Relaxed structures from a DFT study of the aqueous cleavage of the Si-O bond of Si(OH)3-OAl(OH)3⁻ (a cluster model of a silicate of Al) by acid hydrolysis with H3O⁺; 3 further explicit waters

They can include metastable forms and fragments. Learned potentials proposed many of the starting structures.

An intermediate (1 Al, 15 H, 11 O and 1 Si atoms, singlet), relaxed in B3LYP-D4 in a continuum of water:
28
pbc="F F F"
O -0.008 -2.327 -1.159
Al 0.015 -1.61 0.43
O 0.39 -2.585 1.813
O -1.654 -0.945 0.76
O 1.059 -0.163 0.289
Si 1.62 1 -1.116
O 2.213 2.11 -2.313
O 2.994 1.205 -0.172
O 1.424 -0.238 -2.209
O -1.423 1.576 1.306
O -3.625 -1.491 -0.858
O 0.953 1.103 2.687
O 0.249 1.924 -0.729
H 0.32 -3.228 -1.278
H 1.277 -2.962 1.886
H -2.413 -1.164 0.131
H 1.777 2.033 -3.172
H 3.619 1.823 -0.578
H 0.971 -1.061 -1.917
H -1.695 0.04 0.995
H -2.167 2.196 1.308
H 0.031 1.362 2.472
H -4.009 -2.364 -0.674
H -3.314 -1.548 -1.776
H 0.873 0.459 3.407
H 1.159 0.291 1.167
H 0.213 2.755 -1.225
H -0.849 1.809 0.522

An intermediate (1 Al, 15 H, 11 O and 1 Si atoms, singlet), relaxed in B3LYP-D4 in a continuum of water:
28
pbc="F F F"
O -1.43 1.802 -2.257
Al -0.89 0.541 -1.152
O -2.246 -0.437 2.163
O -2.553 0.827 -0.11
O 0.096 1.088 0.315
Si 1.452 0.391 1.41
O 2.675 -0.299 2.426
O 0.4 -0.881 1.744
O 2.379 0.339 -0.003
O -1.279 -1.183 -1.32
O 1.311 1.842 2.24
O 0.815 0.234 -2.072
O 0.442 -2.308 -2.987
H -2.538 0.369 0.789
H -2.705 -1.291 2.182
H -0.334 -2.075 -2.405
H 3.505 0.196 2.484
H 0.783 -1.537 2.345
H 3.213 -0.145 0.084
H -2.832 1.744 0.039
H -2.149 -1.482 -1.026
H -0.813 2.025 -2.967
H 1.843 1.88 3.047
H -0.363 1.782 0.813
H 1.56 0.246 -1.404
H 0.861 -0.637 -2.541
H 0.081 -2.376 -3.884
H -1.285 -0.657 2.046

An intermediate (1 Al, 15 H, 11 O and 1 Si atoms, singlet), relaxed in B3LYP-D4 in a continuum of water:
28
pbc="F F F"
O 1.543 1.749 -1.033
Al 0.335 0.511 -0.887
O -0.503 0.294 -2.413
O -0.982 0.933 0.299
O 0.936 -1.09 -0.334
Si 1.911 -1.481 1.288
O 3.151 -2.083 0.344
O 0.582 -2.446 1.667
O 2.692 -1.836 2.776
O -1.772 -1.074 1.738
O 1.779 0.177 1.487
O -2.653 1.783 -3.019
O -2.919 2.481 -0.43
H 2.122 1.841 -0.263
H 0.032 0.117 -3.199
H -1.74 1.562 0.042
H 3.039 -1.949 -0.608
H 0.708 -2.95 2.485
H 3.634 -1.62 2.804
H -1.351 0.176 0.869
H 0.548 -1.866 -0.765
H -2.461 -1.589 1.289
H 2.142 0.509 2.32
H -0.962 -1.646 1.717
H -1.833 1.24 -2.853
H -2.372 2.5 -3.607
H -2.892 2.335 -1.414
H -2.714 3.42 -0.298

The products' complex (1 Al, 15 H, 11 O and 1 Si atoms, singlet), relaxed in B3LYP-D4 in a continuum of water:
28
pbc="F F F"
O -2.41 1.091 -0.017
Al -1.688 -0.663 0.558
O -3.356 -1.151 0.874
O -0.653 0.203 1.735
O -0.921 -0.975 -1.037
Si 2.091 0.811 -0.575
O 1.457 1.396 0.796
O 1.585 1.856 -1.757
O 1.642 -0.721 -0.904
O 1.653 -2.612 1.092
O -0.979 -2.404 1.24
O -0.981 2.81 -1.413
O 3.726 0.744 -0.515
H -1.838 1.739 -0.531
H -3.501 -2.033 1.237
H -0.28 -0.346 2.439
H 0.621 0.957 1.17
H -0.055 2.509 -1.569
H 0.636 -0.862 -1.012
H 1.865 1.696 -2.671
H 2.076 -2.259 1.89
H -1.212 -0.393 -1.751
H -1.362 -3.205 0.848
H -3.266 1.057 -0.471
H -0.898 3.658 -0.951
H 0.02 -2.523 1.213
H 1.806 -1.93 0.395
H 4.222 1.551 -0.314
